At the a collision-limit estimate on ωB97M-V//PBE0-D3(BJ) level, the gas-phase reaction RuCl4 → RuCl3 + Cl (remark: not checked against measurements; a ground state's spin is unsure) shows a log10 of the upper-bound first-order rate constant (s⁻¹) in the high-pressure limit at 200 °C of -7.6, a log10 of the upper-bound first-order rate constant (s⁻¹) in the high-pressure limit at 300 °C of -3.2 and a log10 of the upper-bound first-order rate constant (s⁻¹) in the high-pressure limit at 400 °C of 0.0.
According to transition-state theory on optB88-vdW//r2SCAN+rVV10, the reaction hexyne → C6H10* (in which its C bonds to the surface's N; hexyne = 3-hexyne) on clean TiN(100) surface (1.16 nm² cell, gas at 10 Pa) (remark: r2SCAN+rVV10 missed its lab check on sticking probabilities; with estimated vibrations) has a log10 k_fwd (k_fwd in s⁻¹, adsorbed reactant) at 250 °C of 4.1.